Task: estimate the r2SCAN meta-GGA result for monoclinic Ca3Pd4Zn2 intermetallic [#12].
Answer: interband ε2 (0.5 eV) 81, interband ε2 (0.75 eV) 39, interband ε2 (1 eV) 21, interband ε2 (1.25 eV) 13, interband ε2 (1.5 eV) 9.2 and interband ε2 (2 eV) 8.9

Q: What does r2SCAN meta-GGA give for cubic Nb15Ru intermetallic [#221]?
A: The interband ε2 (3 eV) is 18 and the interband ε2 (5 eV) is 18.

Q: What does r2SCAN meta-GGA give for hexagonal Zr6MoBi2 intermetallic [#189]?
A: The interband ε2 (0.5 eV) is 83, the interband ε2 (0.75 eV) is 55, the interband ε2 (1 eV) is 46, the interband ε2 (1.25 eV) is 34, the interband ε2 (1.5 eV) is 26 and the interband ε2 (2 eV) is 22.

Q: What does r2SCAN meta-GGA give for orthorhombic CoGa2 intermetallic [#70]?
A: The interband ε2 (3 eV) is 16 and the interband ε2 (5 eV) is 13.

Task: estimate the r2SCAN meta-GGA result for monoclinic Ca2MgPt2 intermetallic [#15].
Answer: interband ε2 (0.5 eV) 49, interband ε2 (0.75 eV) 54, interband ε2 (1 eV) 29, interband ε2 (1.25 eV) 19, interband ε2 (1.5 eV) 17 and interband ε2 (2 eV) 14

Q: What does r2SCAN meta-GGA give for LaNi2In [Pmma]?
A: The interband ε2 (3 eV) is 11 and the interband ε2 (5 eV) is 6.5.

Q: What does r2SCAN meta-GGA give for hexagonal YbZnIn intermetallic [#194]?
A: The interband ε2 (3 eV) is 8.6 and the interband ε2 (5 eV) is 5.6.

Q: What does r2SCAN meta-GGA give for Nb2CrMn [P4/mmm]?
A: The interband ε2 (0.5 eV) is 42, the interband ε2 (0.75 eV) is 33, the interband ε2 (1 eV) is 23, the interband ε2 (1.25 eV) is 24, the interband ε2 (1.5 eV) is 27 and the interband ε2 (2 eV) is 35.

Task: estimate the r2SCAN meta-GGA result for trigonal Ca2Ni4GeSi [#164].
Answer: interband ε2 (3 eV) 6.7 and interband ε2 (5 eV) 4.9

Q: What does r2SCAN+rVV10 give for RbCd4As2P [R-3m]?
A: The interband ε2 (0.5 eV) is 1.2, the interband ε2 (0.75 eV) is 1.3, the interband ε2 (1 eV) is 1.8, the interband ε2 (1.25 eV) is 3.2, the interband ε2 (1.5 eV) is 6.8 and the interband ε2 (2 eV) is 6.8.

Task: estimate the r2SCAN meta-GGA result for cubic NiPdPtGa intermetallic [#216].
Answer: interband ε2 (3 eV) 13 and interband ε2 (5 eV) 6.3

Task: estimate the r2SCAN+rVV10 result for La4IrPS2 [P2/m].
Answer: interband ε2 (0.5 eV) 28, interband ε2 (0.75 eV) 12, interband ε2 (1 eV) 5.4, interband ε2 (1.25 eV) 3.4, interband ε2 (1.5 eV) 3.5 and interband ε2 (2 eV) 3.7